Calculated properties

At the r2SCAN+rVV10 level, the (100) surface of Ni2SrSi (space group Pmmn) (6.0 Å film) shows an electron work function of 3.42 eV.
At the r2SCAN+rVV10 level, the (11-20) surface of Pd2NiGe4 (space group R-3m) (9.6 Å film) shows an electron work function of 4.78 eV.
According to DFT (r2SCAN), the (110) surface of YHf4Ru5 (space group P4/mmm) (4.6 Å film) has an electron work function of 4.10 eV.
At the DFT (PBEsol) level, a (010) film of La2C2O (about 9 Å thick (on the ordered crystal's own axes), with Si for the outermost C) shows an electron work function of 3.32 eV.
According to N12, the (001) surface of Sn6Co4Mg (space group I-42m) (14.0 Å film) has an electron work function of 4.26 eV.
At the DFT (r2SCAN) level, the (110) surface of YSc4 (space group I4/m) (20.7 Å film) shows an electron work function of 3.06 eV.
At the r2SCAN+SOC level, the (110) surface of CaLaCuGa (space group F-43m) (7.7 Å film) shows an electron work function of 3.24 eV.
According to DFT-LDA, the (110) surface of In2Ir (space group Fm-3m) (8.9 Å film) has an electron work function of 4.61 eV.
At the HISS+SOC level, the (001) surface of MgGaAs (space group C2) (15.0 Å film) (remark: doubtful: the cell's symmetry or starting geometry may have kept it from a lower structure) shows an electron work function of 3.34 eV.
At the hybrid DFT (HSE06) level, the (110) surface of Au3Y2Ca (space group P4/mmm) (10.1 Å film) shows an electron work function of 3.17 eV.
At the DFT (PBEsol) level, a (110) surface slab of SnRuSc2 (about 9 Å thick (on the ordered crystal's own axes), with Ni for the outermost Ru) shows an electron work function of 3.77 eV.
According to DFT (r2SCAN), the (100) surface of SnNi2Zr2 (space group P42/mnm) (7.0 Å film) has an electron work function of 3.67 eV.
According to DFT (PBEsol), the (11-20) surface of BaPdCuGa (space group R3m) (8.7 Å film) has an electron work function of 3.18 eV.
At the DFT (PBEsol) level, the (10-10) surface of Al3CuAu2Hf3 (space group P-62m) (17.5 Å film) shows an electron work function of 4.13 eV.
At the DFT (PBEsol) level, the (11-20) surface of Ni2PtCoSi5 (space group P3m1) (5.6 Å film) shows an electron work function of 4.83 eV.
At the hybrid DFT (HSE06) level, the (010) surface of W2TaB4 (space group Immm) (8.0 Å film) shows an electron work function of 4.83 eV.
According to DFT (PBEsol), the (001) surface of ZnRh2 (space group I4/mmm) (16.4 Å film) has an electron work function of 5.23 eV.
According to DFT (r2SCAN), the (100) surface of Ni3Pt5Co2 (space group C2/m) (4.1 Å film) has an electron work function of 4.63 eV.
According to DFT (r2SCAN), the (110) surface of Ni3Co2 (space group I4/mmm) (3.4 Å film) has an electron work function of 4.76 eV.
At the DFT (PBEsol) level, the (11-20) surface of Sc2InSe (space group R-3m) (7.3 Å film) shows an electron work function of 3.32 eV.
According to DFT (PBEsol), the (10-10) surface of BiIrY (space group P-62m) (6.6 Å film) has an electron work function of 3.22 eV.
At the DFT (r2SCAN) level, the (110) surface of Zn3Au2Ni (space group P4/mmm) (8.5 Å film) shows an electron work function of 4.86 eV.
According to DFT (r2SCAN), the (001) surface of Hf2CrN3 (space group Immm) (9.2 Å film) has an electron work function of 3.77 eV.
According to rMS-RPBEl, the (10-10) surface of Ag5Se (space group P-62m) (4.4 Å film) (remark: doubtful) has an electron work function of 4.04 eV.
According to DFT (PBEsol), a (010) surface slab of GdSi (about 8 Å thick, with Ti for the outermost Gd) has an electron work function of 4.50 eV.
At the hybrid DFT (HSE06) level, the point defect Br_Se in a sheet of Bi2S2Se (1 in 7) (remark: doubtful) shows an electron work function of 4.73 eV.
At the DFT (PBEsol) level, the (11-20) surface of Rh3MnSc2 (space group P-3m1) (8.8 Å film) shows an electron work function of 4.17 eV.
According to hybrid DFT (HSE06), the (110) surface of Ru5Nb2Ti3 (space group P2/m) (11.2 Å film) has an electron work function of 3.63 eV.
According to DFT (PBEsol), the (100) surface of Ga2AgRh2 (space group P4/mbm) (14.2 Å film) has an electron work function of 4.55 eV.
According to hybrid DFT (HSE06), the (0001) surface of Mo5Ta2 (space group R-3m) (19.3 Å film) has an electron work function of 3.96 eV.
According to HSE12s, the (001) surface of Nb2B3 (space group Cmcm) (9.3 Å film) has an electron work function of 4.12 eV.
According to DFT (PBEsol), the (010) surface of UReB4 (space group Cmmm) (4.6 Å film) has an electron work function of 3.31 eV.